Computed values

crystal & theory & remark & migration barrier of the pair of substitutional Cu and a vacancy on Ru sites (along [3-1-20]) [eV] & migration barrier of the pair of substitutional Cu and a vacancy on Ru sites (along [-15-40]) [eV] \\
\hline
Cu diffusion along the Σ7 (0001) twist grain boundary in hcp Ru & DFT-PBEsol & the same calculation in r2SCAN missed its lab check & 1.69 & 1.69 \\